With RPBE//rev-vdW-DF2, we obtain for the CH3C(ads) layer on ZrSi2(021) (Si-term., c < a < b) (0.92 nm² surface supercell) (remark: not checked against measurements) an adlayer formation energy per adsorbate at 1.1/nm², with gaseous CH4 and H2 as reference states of 2.09 eV, an adlayer formation energy per adsorbate at 2.2/nm², with gaseous CH4 and H2 as reference states of 2.12 eV, an adlayer formation energy per adsorbate at 3.3/nm², with gaseous CH4 and H2 as reference states of 2.16 eV, an adlayer formation energy per adsorbate at 4.4/nm², with gaseous CH4 and H2 as reference states of 2.32 eV, an adlayer formation energy per adsorbate at 5.5/nm², with gaseous CH4 and H2 as reference states of 2.46 eV and an adlayer formation energy per adsorbate at 6.6/nm², with gaseous CH4 and H2 as reference states of 2.58 eV.
Calculations on gaseous SnCl(NH2)2 (name: diamidochlorotin) with B2GP-PLYP-D3(BJ)//ωB97X-D3(BJ) (remark: not checked against measurements) yield a vertical ionisation energy (VIE) of 8.05 eV, an adiabatic ionization energy of 7.29 eV, a vertical EA of 1.93 eV, an adiabatic electron affinity of 2.77 eV and an anion vertical electron detachment energy (VEDE) of 3.54 eV.
Calculations on the isolated neutral Cu–W diatomic system (lowest electronic state obtained, classical binary collision, repulsive part of the potential only, energy in the centre-of-mass frame) with scalar-relativistic CCSD(T) (remark: not checked against measurements; less sure, as one determinant describes the pair poorly) yield a transport cross section at 100 eV of 4.15 Å² and a transport cross section at 300 eV of 2.71 Å².
Calculations on the isolated neutral Pd–Cs diatomic system (lowest-lying state found, rV(r)/(Z_1Z_2) in atomic units) with scalar-relativistic r²SCAN (remark: not checked against measurements) yield an interatomic screening function at 2.4 Å separation of -0.000122.
With rev-vdW-DF2, we obtain for stepped Rh(211) with one Rh atom at a depth of 4.5 Å replaced by Mo a Mo height above the topmost atoms of the clean surface of -4.54 Å, a Mo offset from the lattice site of 0.01 Å, a distance from the molybdenum atom to its nearest rhodium neighbor of 2.66 Å, a QTAIM charge of Mo of 0.96 e and a maximum displacement of the host atoms of 0.04 Å.
Calculations on the aqueous conversion of [Mn(C2H3O2)(H2O)4]⁺ (distorted octahedral, sextet, ligand bound by 2 carboxyl O) to [Mn(C2H3O2)(H2O)3]⁺ (trigonal bipyramidal, sextet, ligand bound by 2 carboxyl O) (balanced by liquid water; ligand, in any protonation state: acetate) with r²SCAN-D4/SMD//B3LYP-D4 with no outer waters (remark: not checked against measurements) yield a standard free energy change ΔG° at 25 °C of 17.3 kJ mol⁻¹.
With LAK on r²SCAN geometries, we obtain for a Ga atom (bonded to 4 O; 3.43 Å from the defect) at an O vacancy (charge 0; the missing O was bonded to 1 In, 1 Ga and 2 Zn; nearest metals Ga at 1.7 Å, Zn at 1.8 Å, Zn at 2.3 Å, In at 2.4 Å and Zn at 3.2 Å) in amorphous InGaZnO4 (remark: such values missed their lab check; a learned potential made the glass) a nuclear quadrupole coupling constant C_Q of ⁷¹Ga of 7.3 MHz.
With transition-state theory on optB88-vdW//r²SCAN+rVV10, we obtain for the reaction MoCl5 → MoCl4* + Cl* at a full inhibitor layer of acetic acid (bound by AcOH + OH* → C2H3O2* + H2O; 4.5 per nm²) on hydroxylated ZrO2(-111) in the monoclinic phase, with 4.5 bridging OH/nm² (1.33 nm² surface unit cell, gas-phase pressure of 10 Pa) (remark: not checked against measurements; a higher saddle may lie on the way; an unconfirmed saddle; other bonds change too; with estimated vibrations) an Arrhenius parameter E_a for the rate constant from the adsorbed state at 400 °C of 1.00 eV, a log10 of the first-order rate constant for reaction of the adsorbed species, in s⁻¹, at 400 °C of 3.2 and a lg(r_f / s⁻¹) per site, reverse reaction excluded, T = 400 °C of -3.9.